Calculations on Al substituting for Ge (Al_Ge) in Sc2GeTe4 [#12] (1 in every 5 substituted) with r2SCAN yield a ΔE_sub of -0.3 eV.
With SevenNet-0 (machine-learned potential), we obtain for Sb substituting for Zn (Sb_Zn) in BaZnSe2 [#84] (1 in every 8 substituted) a ΔE_sub of 1.0 eV.
With PET-OMAD-S (machine-learned potential), we obtain for Nb substituting for Ta (Nb_Ta) in Ta2Co [#140] (1 in every 16 substituted) a ΔE_sub of 0.2 eV.
Calculations on Al substituting for Co (Al_Co) (11-fold site) in CuCo2Ge2 [#13] (1 in every 12 substituted) with r2SCAN+rVV10 (remark: doubtful: it includes the strain energy of another functional's geometry) yield a ΔE_sub of 0.6 eV.
With PBEsol, we obtain for Sb substituting for P (site 2 of 4) in In2GaP2As [Cm] (1 in 12) a ΔE_sub of 0.7 eV.
Calculations on Ru substituting for Fe (Ru_Fe) (13-fold site) in epsilon-Fe5Al8 (1 in every 10 substituted) with r2SCAN yield a ΔE_sub of -1.2 eV.
With mBEEF, we obtain for Fe substituting for Os (Fe_Os) in osmium(IV) bromide (OsBr4) [#65] (1 in every 6 substituted) (remark: doubtful: it includes the strain energy of another functional's geometry) a ΔE_sub of -1.8 eV.
Calculations on Hf substituting for Zr (Hf_Zr) (site 2 of 2) in Zr4GaN2S [#187] (1 in every 16 substituted) with optB88-vdW (remark: doubtful: it includes the strain energy of another functional's geometry) yield a ΔE_sub of -0.1 eV.
Calculations on Cl substituting for Se (Cl_Se) (site 1 of 5) in W3MoS3Se5 [#156] (1 in every 15 substituted) with revTPSS (remark: doubtful: it includes the strain energy of another functional's geometry) yield a ΔE_sub of 1.3 eV.
Calculations on Al substituting for Sn in Ag2CuSnS4 [I-4] (1 in 4) with PBEsol yield a ΔE_sub of -1.1 eV.
With r2SCAN+rVV10, we obtain for Ru substituting for Ir (Ru_Ir) in La2MnIr3 [#166] (1 in every 12 substituted) (remark: doubtful: it includes the strain energy of another functional's geometry) a ΔE_sub of 1.0 eV.
Calculations on Ti substituting for Ca (Ti_Ca) (17-fold site) in CaSi3 [#139] (1 in every 16 substituted) with r2SCAN yield a ΔE_sub of 1.6 eV.
Calculations on W substituting for Cr (W_Cr) in L12 CrPd3 (1 in every 8 substituted) with r2SCAN (remark: doubtful: it includes the strain energy of another functional's geometry) yield a ΔE_sub of 0.3 eV.
With r2SCAN+SOC, we obtain for Nb substituting for Ta (Nb_Ta) in Ta2RuCo5 [#65] (1 in every 8 substituted) (remark: doubtful: it includes the strain energy of another functional's geometry) a ΔE_sub of 0.3 eV.
With PBEsol, we obtain for Ga substituting for Nb (Ga_Nb) in wolframite-type indium orthoniobate (1 in every 4 substituted) a ΔE_sub of 7.8 eV.
Calculations on Cr substituting for W (site 1 of 2) in W2VSnS8 [Cm] (1 in 4) with MACE-MPA-0 (machine-learned potential) (remark: doubtful: it includes the strain energy of another functional's geometry) yield a ΔE_sub of 0.9 eV.